Calculated properties

Formula; Space group; System; Theory; Remark; B_0 [GPa]; experimental value
PdZnAl; F-43m; -; MACE-MPA-0 (machine-learned potential); -; 88; -
SnSiC2; P3m1; -; DFT-PBEsol; -; 169; -
In2ZnS2Se2; Cmm2; -; DFT (LDA); -; 46; -
Nb7TaN8; Fmm2; -; PET-MAD-S 1.6 (machine-learned potential); -; 264; -
GePN3; Amm2; -; MACE-MPA-0 (machine-learned potential); -; 173; -
Au3AgSn4; Pmma; -; MACE-MPA-0 (machine-learned potential); -; 66; -
Bi4GaIn3; P-43m; -; DFT-PBE; -; 32; -
Sn2Ba3O7; I4/mmm; -; SevenNet-0 (machine-learned potential); -; 106; -
HgCdS2; P-4m2; -; PET-OMat-S (machine-learned potential); -; 51; -
MoNb; Pm-3m; -; optB88-vdW; -; 219; -
ScInN2; P-3m1; -; PET-OMAD-S (machine-learned potential); -; 187; -
TaNb3C4; Pm-3m; -; SevenNet-0 (machine-learned potential); -; 303; -
Al5InP6; P3m1; -; GFN1-xTB (tight binding); -; 70; -
Cd3PbTe4; R3m; -; SevenNet-0 (machine-learned potential); -; 32; -
Al4PAs2Sb; Pm; -; DFT-PBE; -; 65; -
Ag; Fm-3m; -; AM05; -; 110; bulk modulus = 105 GPa (adiabatic)
CoIrGeSi; Pmn21; -; MACE-MPA-0 (machine-learned potential); doubtful: it relaxed to a cell whose proportions differ from the given one's by over 8%; 173; -
InAs; P6_3/mmc; -; DFT-PBEsol; -; 70; InAs (F-43m): bulk modulus = 57.94 GPa
GaInB2N4; P-42m; -; PET-OMAD-S+D3(BJ) (machine-learned potential); -; 240; -
tetragonal PdO; P4_2/mmc; -; PET-OMat-S (machine-learned potential); -; 158; -
zinc-blende GaAs; F-43m; -; DFT-PBE; -; 59; bulk modulus = 75 GPa (cubic)
PtAl; R-3m; -; DFT-r2SCAN; -; 192; -
Al3Cu3Co2; P-6m2; -; SevenNet-l3i5 (machine-learned potential); -; 128; -
MoW3O12; P4/mmm; -; SevenNet-0 (machine-learned potential); -; 217; -
B2 TiNi; Pm-3m; -; DFT-PBEsol; -; 175; bulk modulus = 140 GPa (B2)
MgCdBr2I2; Pmm2; -; PBE+D3(BJ); -; 14; -
Zn2GaSc3O8; R-3m; -; MACE-MPA-0 (machine-learned potential); -; 162; -
TiZr2N3; C2/m; -; PET-MAD-S 1.6 (machine-learned potential); -; 218; -
RbF; F-43m; -; DFT-PBEsol; -; 20; RbF (Fm-3m): bulk modulus = 26.2 GPa
4H-Ge; P6_3/mmc; started as P63/mmc; PET-MAD-S 1.6 (machine-learned potential); -; 60; Ge (diamond, Fd-3m): bulk modulus = 75 GPa (single crystal, adiabatic)
Ga3NP2; P3m1; -; DFT-PBEsol; -; 99; -
Mg2SnSiO6; R3; -; rigid-ion Morse (force field); -; 163; -